First-principles data

Calculations on the (11-20) surface of RbKAg2Te2 [P-3m1] (7.1 Å film) with HSE06 yield an average nearest-neighbor distance of 2.939 angstrom, a height difference between the highest and lowest nuclei in the film of 5.171 angstrom and a shortest interatomic distance of 2.645 angstrom.